With SCAN, we obtain for CoPt4Pd3Si8 in Pm (+3.6% uniaxial strain along [100]) a density of states within about 0.4 eV of the Fermi energy of 0.252 states/eV per atom.
Calculations on a sheet of InS (+3.2% uniaxial strain in its plane, at right angles to a shortest lattice vector) with HSE06+D3(BJ)-ATM yield a calculated band-gap energy of 2.60 eV.
With PBEsol, we obtain for L21 FeCo2In (at 6 GPa) (remark: doubtful) a density of states within about 0.2 eV of the Fermi energy of 0.312 states/eV per atom and a spin polarization near the Fermi level of 31.63 %.
With r2SCAN0, we obtain for ordered Ge0.3125Si0.6875 in Pm a calculated band-gap energy of 1.60 eV.
With LDA, we obtain for TaMoS3Se in P3m1 a formation enthalpy of -1.10 eV/atom.
With BLYP, we obtain for V6BC3 in Amm2 a density of states within about 0.2 eV of the Fermi energy of 0.516 states/eV per atom.
With PET-OMAD-S (machine-learned potential), we obtain for Ir2Cu3Al3 in P-6m2 an atomic volume of 14.3 Å^3/atom.
With PET-OMat-S (machine-learned potential), we obtain for Ru2NiCo in R-3m an atomic volume of 12.4 Å^3/atom.
Calculations on LaYO3 (lanthanum yttrium oxide) in P3m1 (+4.5% biaxial strain in the (10-10) plane) with r2SCAN yield a me* of 1.00 m0.
Calculations on CaSe2 in I4/mmm (+3% uniaxial strain along [001], other dimensions held) with PBEsol+D3 yield a lowest zone-center optical phonon frequency (negative if imaginary) of 25.71 cm-1.
With PBE, we obtain for InAlGe in P63/mmc (remark: doubtful: it relaxed to a cell whose proportions differ from the given one's by over 8%) an atomic volume of 24.0 Å^3/atom.
With r2SCAN, we obtain for ordered SrHf0.5Ti0.5O3 in I4/m (remark: doubtful) a hole eff. mass (directional harmonic avg.) of 1.949 m0.